According to r2SCAN+rVV10, MoInN$_2$ in P$\bar{3}$m1, trigonal has a ΔH$_f$ of -0.38 eV/atom.
At the DFT (r2SCAN) level, LaCdBiO in P4/nmm shows a ΔH$_f$ of -1.82 eV/atom.
At the DFT (r2SCAN) level, YCa$_2$P in P4mm, tetragonal shows a ΔH$_f$ of -0.83 eV/atom.
At the DFT (r2SCAN) level, MgCaTe$_2$ in R$\bar{3}$m, rhombohedral shows a ΔH$_f$ of -1.44 eV/atom.
At the DFT (r2SCAN) level, Ge$_2$C in P4$_2$/ncm, tetragonal shows a ΔH$_f$ of 0.40 eV/atom.
At the r2SCAN+rVV10 level, TiMoCo2Si2 in I-42d shows a ΔH$_f$ of -0.56 eV/atom.
According to r2SCAN+rVV10, NiPd2 in P-3m1 has a ΔH$_f$ of -0.01 eV/atom.
According to r2SCAN+rVV10, monoclinic Au1 F6 Y1 in C2/m has a ΔH$_f$ of -2.85 eV/atom.
At the DFT (r2SCAN) level, Ti$_3$ZrLi$_2$Na$_4$Te$_9$ in P3m1, trigonal shows a ΔH$_f$ of -0.99 eV/atom.
At the DFT (r2SCAN) level, Al$_5$PdCu$_4$O$_{10}$ in C2/m, monoclinic shows a ΔH$_f$ of -2.26 eV/atom.
At the DFT (PBEsol) level, GaMn$_4$V$_3$ in Im$\bar{3}$m, cubic shows a ΔH$_f$ of -0.23 eV/atom.
At the DFT (r2SCAN) level, Co$_2$AcSi$_2$ in I4/mmm, tetragonal shows a ΔH$_f$ of -0.56 eV/atom.
According to DFT (r2SCAN), CdIrFe$_3$ in Pmma, orthorhombic has a ΔH$_f$ of -0.10 eV/atom.
At the r2SCAN+U level, Rh$_2$CoLi$_3$O$_6$ in C2/m, monoclinic shows a ΔH$_f$ of -1.55 eV/atom.
According to DFT (r2SCAN), NiLu$_3$Gd$_3$Ca$_4$Ba$_3$Te$_{12}$ in R3, rhombohedral has a ΔH$_f$ of -1.64 eV/atom.
According to r2SCAN+U+rVV10, CuSiO$_3$ in Pnma, orthorhombic has a ΔH$_f$ of -2.10 eV/atom.